NbW<sub>2</sub>MoTe<sub>8</sub> (P3m1, no. 156)
functional: hybrid DFT (HSE06)
density of states within about 0.4 eV of the Fermi level: 0.239 states/eV per atom

orthorhombic perovskite yttrium scandate, point defect Cd<sub>Sc</sub>, 1 in 8
functional: DFT (r2SCAN)
lattice constant a: 5.736 Å
lattice constant b: 7.956 Å
lattice constant c: 5.427 Å
mean distance from the doped site to its 6 nearest neighbours: 2.199 Å
change in volume per atom: 1.104 %

heazlewoodite (trinickel disulfide), (0001) surface plane, 7.0 Å film
functional: DFT-LDA
remark: doubtful: it includes the strain energy of another functional's geometry
surface energy: 1.75 J/m²

SrHOI (P63mc), (11-20) surface, 4.2 Å film
functional: hybrid DFT (HSE06)
surface energy: 0.27 J/m²